First-principles data

| Crystal | Symmetry | observed | Theory | Remark | Result |
|---|---|---|---|---|---|
| MoNi₆W | P4/mmm | - | r2SCAN | - | modulus of rigidity (G) 105 GPa; modulus of elasticity 278 GPa |
| AsCrMg | P4/nmm | - | r2SCAN | - | maximum local magnetic moment 3.78 μ_B; Js 0.00 T; absolute spin polarisation at the Fermi level 0.0 %; E(lowest non-FM order) − E(FM) -345 meV per magnetic atom |
| MgHg2Se3 | Imm2 | - | HSE06 | - | theoretical E_gap 0.97 eV |
| Bi₄S₂Te | R3m | - | r2SCAN | - | volume per atom 31.6 Å^3/atom |
| Cs2TlI3 | P-3m1 | - | PBE | - | net spin moment 0.00 μ_B/atom |
| BaS₃V | Cmc2₁ | BaS3V (hexagonal, P63/mmc): density 4.28 g/cm³ (X-ray diffraction) | r2SCAN+rVV10 | - | crystal density 4.22 g/cm^3; signed distance to the hull of all other phases (positive above) 3 meV/atom; E_coh 4.96 eV/atom |
| Cs2NaAlF6 | Fm-3m | - | r2SCAN | - | modulus of rigidity (G) 18.1 GPa; modulus of elasticity 48 GPa |
| Rh3TeBr7 | P3m1 | - | HSE06 | - | theoretical E_gap 2.10 eV |
| BaBeCoO₄ | P6₃ | - | r2SCAN+U | - | volume per atom 13.9 Å^3/atom |
| BaLaTi2O6 | P4/mmm | - | r2SCAN | - | modulus of rigidity (G) 106 GPa; modulus of elasticity 268 GPa |
| Gd₂N₅Nb₃ | P6₃/mmc | - | r2SCAN | - | bulk elastic modulus 256 GPa |
| IrO₅Ra₂ | P4/mmm | - | r2SCAN | - | volume per atom 18.1 Å^3/atom |
| FePTa₄ | P4/mcc | - | r2SCAN | the magnetic order is undecided | maximum local magnetic moment 1.39 μ_B; Js 0.00 T; absolute spin polarisation at the Fermi level 0.0 %; E(lowest non-FM order) − E(FM) -2 meV per magnetic atom |
| Co₃Fe₂Y | R3m | - | r2SCAN | - | maximum local magnetic moment 3.21 μ_B; Js 1.39 T; absolute spin polarisation at the Fermi level 72 %; E(lowest non-FM order) − E(FM) 202 meV per magnetic atom |
| LiOsO4 | P2/c | - | r2SCAN+rVV10 | the magnetic order is undecided | net spin moment 0.01 μ_B/atom |
| I₄PdPt | P2₁ | - | HSE06+D3 | - | volume per atom 30.5 Å^3/atom |